compound & symmetry & functional & result \\
\hline
rhombohedral InZr3F15 & R-3c & DFT-r2SCAN & magnitude of the Zr quadrupole coupling constant 18.3 MHz; highest NQR transition frequency for Zr 5.23 MHz \\
PbFeMo2O8 & C2/m & r²SCAN+U & magnitude of the Mo quadrupole coupling constant 3.16 MHz; highest NQR transition frequency for Mo 0.948 MHz \\
tetragonal NbPd5Cu2 & I4/mmm & DFT-r2SCAN & magnitude of the Cu quadrupole coupling constant 2.88 MHz; highest NQR transition frequency for Cu 1.44 MHz \\
tetragonal ZrTiN2 & P4/mmm & DFT-r2SCAN & magnitude of the Ti quadrupole coupling constant 3.89 MHz; highest NQR transition frequency for Ti 0.833 MHz \\
trigonal CoMnWO6 & P-31c & r²SCAN+U & magnitude of the O quadrupole coupling constant 3.51 MHz; highest NQR transition frequency for O 0.960 MHz \\
tetragonal V5B2Sb & I4/mcm & DFT-r2SCAN & magnitude of the Sb quadrupole coupling constant 111 MHz; highest NQR transition frequency for Sb 33.4 MHz \\
hexagonal CaEuPd4Tl2 & P-6m2 & DFT-r2SCAN & magnitude of the Eu quadrupole coupling constant 154 MHz; highest NQR transition frequency for Eu 46.1 MHz; principal EFG component V_zz at the Tl site 38.9 ×10²¹ V/m²; EFG asymmetry parameter η at the Tl site 0.00 \\
orthorhombic ScTaPd2Sn2 & Pmn21 & DFT-r2SCAN & magnitude of the Ta quadrupole coupling constant 397 MHz; highest NQR transition frequency for Ta 81.2 MHz \\
orthorhombic Y2NiPdGa4 & Amm2 & DFT-r2SCAN & magnitude of the Pd quadrupole coupling constant 63.5 MHz; highest NQR transition frequency for Pd 17.5 MHz \\
monoclinic KLiCd3O4 & Cm & DFT-r2SCAN & magnitude of the Li quadrupole coupling constant 0.111 MHz; highest NQR transition frequency for Li 0.060 MHz \\
tetragonal Ti4ZnGa5 & P4/m & DFT-r2SCAN & magnitude of the Zn quadrupole coupling constant 15.3 MHz; highest NQR transition frequency for Zn 4.60 MHz \\
monoclinic BiCu2RuO6 & C2/c & r²SCAN+U & magnitude of the Cu quadrupole coupling constant 75.9 MHz; highest NQR transition frequency for Cu 39.3 MHz; principal EFG component V_zz at the Ru site 3.99 ×10²¹ V/m²; EFG asymmetry parameter η at the Ru site 0.07; magnitude of the Ru quadrupole coupling constant 44.4 MHz; highest NQR transition frequency for Ru 13.3 MHz \\
Sr8InGa2 & Imm2 & DFT-r2SCAN & magnitude of the Ga quadrupole coupling constant 14.5 MHz; highest NQR transition frequency for Ga 7.56 MHz \\
monoclinic RbBiZnSe3 & P21/m & r²SCAN+rVV10 & magnitude of the Bi quadrupole coupling constant 86.7 MHz; highest NQR transition frequency for Bi 14.3 MHz; principal EFG component V_zz at the Zn site -2.00 ×10²¹ V/m²; EFG asymmetry parameter η at the Zn site 0.53; magnitude of the Zn quadrupole coupling constant 5.89 MHz; highest NQR transition frequency for Zn 1.69 MHz \\
trigonal MnTcBr6 & P-31m & r²SCAN+U+rVV10 & magnitude of the Tc quadrupole coupling constant 1.84 MHz; highest NQR transition frequency for Tc 0.306 MHz; principal EFG component V_zz at the Br site 29.5 ×10²¹ V/m²; EFG asymmetry parameter η at the Br site 0.76; magnitude of the Br quadrupole coupling constant 220 MHz; highest NQR transition frequency for Br 120 MHz \\
tetragonal CoNi2PdN & P4/mmm & DFT-r2SCAN & magnitude of the Ni quadrupole coupling constant 9.33 MHz; highest NQR transition frequency for Ni 4.84 MHz; principal EFG component V_zz at the N site -0.85 ×10²¹ V/m²; EFG asymmetry parameter η at the N site 0.00; magnitude of the N quadrupole coupling constant 0.422 MHz; highest NQR transition frequency for N 0.316 MHz \\
hexagonal NbNiGa & P-6m2 & DFT-r2SCAN & magnitude of the Ni quadrupole coupling constant 18.0 MHz; highest NQR transition frequency for Ni 8.99 MHz; principal EFG component V_zz at the Ga site 8.02 ×10²¹ V/m²; EFG asymmetry parameter η at the Ga site 0.00; magnitude of the Ga quadrupole coupling constant 33.1 MHz; highest NQR transition frequency for Ga 16.6 MHz \\
monoclinic KBiP2Se6 & P21 & r²SCAN+rVV10 & magnitude of the Bi quadrupole coupling constant 89.1 MHz; highest NQR transition frequency for Bi 14.2 MHz \\
orthorhombic LiBa2AlGe2 & Ibam & DFT-r2SCAN & magnitude of the Ba quadrupole coupling constant 23.4 MHz; highest NQR transition frequency for Ba 12.7 MHz; principal EFG component V_zz at the Al site 0.82 ×10²¹ V/m²; EFG asymmetry parameter η at the Al site 0.73; magnitude of the Al quadrupole coupling constant 2.89 MHz; highest NQR transition frequency for Al 0.800 MHz \\
cubic Ra2CoMoO6 & Fm-3m & r²SCAN+U & magnitude of the O quadrupole coupling constant 2.22 MHz; highest NQR transition frequency for O 0.666 MHz \\
LiScGe2O6 & P21/c & DFT-r2SCAN & magnitude of the Sc quadrupole coupling constant 8.22 MHz; highest NQR transition frequency for Sc 1.73 MHz \\
monoclinic C8H18Cl2Cu2S2 & P21/c & r²SCAN+rVV10 & magnitude of the S quadrupole coupling constant 27.8 MHz; highest NQR transition frequency for S 15.1 MHz; principal EFG component V_zz at the Cl site -6.10 ×10²¹ V/m²; EFG asymmetry parameter η at the Cl site 0.73; magnitude of the Cl quadrupole coupling constant 12.0 MHz; highest NQR transition frequency for Cl 6.53 MHz \\
SrCo4In2Ge4 & I-42m & DFT-r2SCAN & magnitude of the Co quadrupole coupling constant 41.2 MHz; highest NQR transition frequency for Co 8.84 MHz; principal EFG component V_zz at the In site -20.1 ×10²¹ V/m²; EFG asymmetry parameter η at the In site 0.63; magnitude of the In quadrupole coupling constant 375 MHz; highest NQR transition frequency for In 60.4 MHz \\
tetragonal CaCoRuP2 & I-4m2 & DFT-r2SCAN & magnitude of the Co quadrupole coupling constant 15.5 MHz; highest NQR transition frequency for Co 3.33 MHz; principal EFG component V_zz at the Ru site 2.15 ×10²¹ V/m²; EFG asymmetry parameter η at the Ru site 0.00; magnitude of the Ru quadrupole coupling constant 23.9 MHz; highest NQR transition frequency for Ru 7.17 MHz \\
orthorhombic Li2MnGeO4 & Pmn21 & r²SCAN+U & magnitude of the Mn quadrupole coupling constant 25.9 MHz; highest NQR transition frequency for Mn 7.50 MHz; principal EFG component V_zz at the Ge site 0.73 ×10²¹ V/m²; EFG asymmetry parameter η at the Ge site 0.79; magnitude of the Ge quadrupole coupling constant 3.44 MHz; highest NQR transition frequency for Ge 0.544 MHz \\
rhombohedral BaMg2Ag2Ga2 & R-3m & DFT-r2SCAN & magnitude of the Ga quadrupole coupling constant 6.51 MHz; highest NQR transition frequency for Ga 3.26 MHz \\
hexagonal Nb3CuAl3Si2 & P-62m & DFT-r2SCAN & magnitude of the Cu quadrupole coupling constant 21.9 MHz; highest NQR transition frequency for Cu 11.0 MHz; principal EFG component V_zz at the Al site -0.84 ×10²¹ V/m²; EFG asymmetry parameter η at the Al site 0.04; magnitude of the Al quadrupole coupling constant 2.97 MHz; highest NQR transition frequency for Al 0.890 MHz \\
Sr2Pd3Cu & P63/mmc & DFT-r2SCAN & magnitude of the Pd quadrupole coupling constant 187 MHz; highest NQR transition frequency for Pd 56.1 MHz; principal EFG component V_zz at the Cu site -5.81 ×10²¹ V/m²; EFG asymmetry parameter η at the Cu site 0.00; magnitude of the Cu quadrupole coupling constant 30.9 MHz; highest NQR transition frequency for Cu 15.4 MHz \\
CsRbPb2Sb2 & P3m1 & r²SCAN+rVV10 & magnitude of the Rb quadrupole coupling constant 5.89 MHz; highest NQR transition frequency for Rb 2.94 MHz \\
CaZnGa & P63/mmc & DFT-r2SCAN & magnitude of the Zn quadrupole coupling constant 24.8 MHz; highest NQR transition frequency for Zn 7.45 MHz; principal EFG component V_zz at the Ga site 11.6 ×10²¹ V/m²; EFG asymmetry parameter η at the Ga site 0.00; magnitude of the Ga quadrupole coupling constant 47.8 MHz; highest NQR transition frequency for Ga 23.9 MHz \\
RbNaVTe3 & Cmcm & r²SCAN+rVV10 & magnitude of the Na quadrupole coupling constant 1.17 MHz; highest NQR transition frequency for Na 0.603 MHz; principal EFG component V_zz at the V site 7.42 ×10²¹ V/m²; EFG asymmetry parameter η at the V site 0.04; magnitude of the V quadrupole coupling constant 9.33 MHz; highest NQR transition frequency for V 2.00 MHz \\
orthorhombic Ba2SrSnO & Imma & r²SCAN+rVV10 & magnitude of the Sr quadrupole coupling constant 56.9 MHz; highest NQR transition frequency for Sr 9.49 MHz; principal EFG component V_zz at the Sn site -5.49 ×10²¹ V/m²; EFG asymmetry parameter η at the Sn site 0.05; principal EFG component V_zz at the O site 2.14 ×10²¹ V/m²; EFG asymmetry parameter η at the O site 0.00 \\